Calculated properties

SrMgSi [P63/mmc] was studied in DFT (r2SCAN), where its nearest neighbours (Mg–Si) equals 2.67 Å and its nearest neighbours (Sr–Mg) equals 3.44 Å.
MgPuI6 [P-31m] was studied in r2SCAN+rVV10, where its energy above hull equals 50 meV/atom, its cohesive energy equals 2.89 eV/atom, its density equals 5.22 g/cm³ and its formation energy with spin-orbit coupling equals -1.119 eV/atom.
Within r2SCAN+rVV10, Ag₃Br₂Cl₆Tl [No. 12] is found to have a states at the Fermi level per eV per atom of its element (Tl 6s) of 0.004, a states at the Fermi level per eV per atom of its element (Tl 6p) of 0.005, a states at the Fermi level per eV per atom of its element (Ag 4d) of 0.20, a states at the Fermi level per eV per atom of its element (Br 4p) of 0.29 and a states at the Fermi level per eV per atom of its element (Cl 3p) of 0.087.
Within r2SCAN + spin-orbit coupling, Fe₂NiPd [No. 139] is found to have a spin magnetisation of 1.64 T.
H₄Na₂O₇Te₂ [No. 2] was studied in r2SCAN shifted to the HSE06 gap, where its onset of direct absorption at 1 per μm equals 5.11 eV, its computed onset above band gap equals 0.09 eV, its onset of direct absorption at 10 per μm equals 5.26 eV, its direct absorption at 589 nm equals 0.00 per μm and its efficiency of an ideal solar cell 0.5 μm thick by direct absorption equals 0.0 %.
Within r2SCAN+rVV10, C₅H₅CuN₃O₅ [No. 62] is found to have an electrons per atom (filled shells, N 2p) of 2.7, a band centre from the valence band top (filled shells, N 2p) of -6.03 eV, an electrons per atom (filled shells, H 1s) of 0.6 and a band centre from the valence band top (filled shells, H 1s) of -6.52 eV.
Within hybrid DFT (HSE06), Cu₂F₈KRb [No. 82] is found to have a computed least direct gap of 3.91 eV and a computed band gap with spin-orbit coupling of 3.88 eV.
Experiment gives Ga2S3 (α) a band gap of 3.42 eV (77 K, transmission and reflectivity). Within hybrid DFT (HSE06), Ga₂S₃ [No. 109] is found to have a computed band gap of 3.8 eV.
Within DFT (r2SCAN), Co₃PtV₂ [No. 65] is found to have a mean Bader charge (V) of 1.03 e, a mean Bader charge (Co) of -0.30 e and a mean Bader charge (Pt) of -1.17 e.
Within DFT (r2SCAN), GaMg₁₂Pd₆ [No. 148] is found to have a colour CIELAB (L*) of 86, a colour CIELAB (a*) of 2, a colour CIELAB (b*) of 6 and a colour CIELAB (C*) of 6.
CuMn2GeS4 [I-42m] was studied in DFT (r2SCAN), where its interband onset equals 0.46 eV, its sunlight absorbed by an opaque piece equals 70 %, its daylight through a 10 nm film equals 63 %, its width of hyperbolic range equals 0.00 eV and its mean interband ε2 from 800 to 2500 nm equals 5.1.
Within DFT (r2SCAN), BBr₂Cl₃Sc₄ [No. 12] is found to have a field gradient Vzz (B) of -0.21 ×10²¹ V/m², a field gradient's asymmetry (B) of 0.02, a quadrupole coupling size (B) of 0.210 MHz, a highest NQR line (B) of 0.105 MHz, a field gradient Vzz (Br) of 7.19 ×10²¹ V/m² and a field gradient's asymmetry (Br) of 0.36.